Computed values

H2 dissociation (H2* → 2 H*) on Mo(321) with 3.6 preadsorbed N(CH3)2 per nm², 1.11 nm² cell by r2SCAN+rVV10//rev-vdW-DF2 (remark: the same calculation in rev-vdW-DF2 missed its lab check on clean surfaces' barriers; an adsorbed state may be short-lived; it may split as it lands) → activation barrier from the adsorbed reactant 0.02 eV